Calculated properties

1. CsAuO (Pnma): r2SCAN+rVV10 ρ 6.73 g/cc, formation energy with respect to competing phases 48 meV per atom, atomization energy per atom 3.39 eV atom⁻¹ [observed: CsAuO (tetragonal, KAgO type, I-4): density = 7.21 g/cm³ (X-ray)]